First-principles data

At the ωB97M-V//r2SCAN+rVV10 level, H2S on the unpassivated (111) face of bixbyite-phase In2O3 (molecularly adsorbed at 0.56 per nm²) (remark: not checked against measurements; at best metastable, as a reacted form is lower in r2SCAN+rVV10) shows an adsorption energy (negative if bound) of -0.64 eV.